Computed values

| Formula | System | Method | Remark | Electronic energy of the third intermediate relative to the separated reactants (adduct) [kJ/mol] | Electronic energy of the fourth transition state relative to the separated reactants (Si-N breaks and 3 H transfers) [kJ/mol] | Electronic energy of the product complex relative to the separated reactants [kJ/mol] |
|---|---|---|---|---|---|---|
| Si–N bond cleavage in SiF3-NHCH3 (a cluster model of SiCN) by HF in aqueous solution | plus 3 explicit H2O, etchant conc. 1 M, proceeding associatively | ωB97M-V/SMD//B3LYP-D4 | this method missed its lab check | -162.5 | -77.8 | -175.6 |